Compound  Case  Functional  Remark  Result
amorphous 5:1:6 indium-gallium-zinc oxide  In atom (bonded to 6 O; 3.77 Å from the defect) at interstitial H (charge -1; as H on metal; nearest metals Zn at 1.7 Å, Zn at 1.8 Å, In at 2.6 Å, In at 2.9 Å and Ga at 3.0 Å)  r2SCAN  such values missed their lab check, which had only other elements; a learned potential made the glass; usually not the lowest form at this charge  ¹¹⁵In quadrupolar coupling constant C_Q -403 MHz; EFG tensor asymmetry 0.40
amorphous 2:1:2 indium-gallium-zinc oxide  In atom (bonded to 6 O; 3.33 Å from the defect) at interstitial H (charge -1; as a hydroxyl; nearest metals Ga at 2.3 Å, In at 2.4 Å, In at 2.6 Å, Zn at 2.7 Å and In at 2.9 Å)  HSE06 on r2SCAN geometries  such values missed their lab check, which had only other elements; a learned potential made the glass; metals trap two of the electrons, and in HSE06 such forms are almost never as stable as charge +1; the sign means little, as η is near 1  ¹¹⁵In quadrupolar coupling constant C_Q -158 MHz
a-InGaZnO4 obtained at a quenching rate of 270 K ps⁻¹  In atom (bonded to 5 O; 3.11 Å from the defect) at an O vacancy holding one H (charge +1; as H on metal; the missing O was bonded to 2 In and 1 Ga; nearest metals Ga at 1.9 Å, In at 2.3 Å, In at 2.6 Å, Zn at 2.8 Å and In at 3.1 Å)  r2SCAN  such values missed their lab check, which had only other elements; a learned potential made the glass; the sign means little, as η is near 1  ¹¹⁵In quadrupolar coupling constant C_Q 415 MHz; EFG tensor asymmetry 0.94
amorphous 3:1:1 indium-gallium-zinc oxide  In atom (bonded to 5 O; to 6 O without the defect; 3.75 Å from the defect) at an O vacancy holding two H (charge 0; as two H on metals; the missing O was bonded to 3 In and 1 Ga; nearest metals Ga at 1.8 Å, In at 2.3 Å, In at 2.7 Å, In at 2.7 Å and In at 3.4 Å)  LAK on r2SCAN geometries  such values missed their lab check, which had only other elements; a learned potential made the glass  ¹¹⁵In quadrupolar coupling constant C_Q 209 MHz